First-principles data

Crystal & Symmetry & System & Method & net spin moment [Bohr magnetons per atom] \\
\hline
AgGdOSe & P4/nmm, No. 129 & at the lattice parameters of LaAgOSe & PBEsol & 1.75 \\